First-principles data

compound, space group, functional, result
Ba8Mn8O21, Pm, DFT-HSE06, maximum magnitude of the atomic-sphere moment μ(Mn) 3.19 μ_B; maximum magnitude of the atomic-sphere moment μ(O) 0.11 μ_B
trigonal La3Zn2Sn, P-3m1, DFT-r2SCAN, Sn-site V_zz 1.35 ×10²¹ V/m²; EFG asymmetry (Sn) 0.00
monoclinic Ni6OF11, Cm, r2SCAN+U, hole effective mass along the a axis 2.6 m₀; hole effective mass along b 6.3 m₀
tetragonal ZrCuGe, I4/mmm, DFT-r2SCAN, modulus of rigidity (G) 85.9 GPa; Young's modulus E 214 GPa; Poisson's ratio σ 0.25; density 7.71 g/cc; bulk modulus of elasticity 141 GPa; universal elastic anisotropy (A_U) 0.36
tetragonal TiNi9Zn2, P4/mmm, DFT-r2SCAN, "normalized volume derivative of the magnetic moment, (V/M)(dM/dV) 1.14; bulk modulus of elasticity 199 GPa"
orthorhombic NaY(CN2)2, Pbcn, r2SCAN shifted to the HSE06 gap, refractive index in the long-wavelength limit 1.88; optical permittivity ε_opt 3.52; n(589 nm) 1.92; long-wavelength Δn 0.600; 589 nm birefringence 0.656; ν_d 26
orthorhombic LaPt2Zn, Pmmn, DFT-r2SCAN, ratio of absorption cross-section to particle volume for a small sphere suspended in water at wavelengths of 400 to 700 nm 16 μm²/μm³; ratio of absorption cross-section to particle volume for a small sphere suspended in water at wavelengths of 700 to 1350 nm 4.4 μm²/μm³
monoclinic Sc5Se2, C2/c, DFT-r2SCAN, unscreened free-electron (Drude) plasma energy 1.59 eV; smallest principal Drude plasma energy ħω_p 1.36 eV; lowest plasmon energy 16.16 eV; LSPR quality factor −ε′/ε″ (λ = 633 nm) 0.04; total solar absorptance of an opaque surface 50 %; luminous transmittance of a 10 nm thick film 39 %
monoclinic Th2NBr3, C2/m, DFT-HSE06, calculated band gap 0.77 eV
tetragonal LiAg4F5, I4, DFT-HSE06, calculated lowest direct bandgap 1.78 eV; calculated E_g (with SOC) 1.65 eV
cubic K4MnCl6 (potassium hexachloromanganate(II)), Im-3m, r2SCAN+U+rVV10, bulk modulus B_0 16 GPa
orthorhombic Ca2LaGa4, Immm, DFT-r2SCAN, elastic modulus c44 34.1 GPa; elastic modulus c55 41.3 GPa; elastic modulus c66 44.8 GPa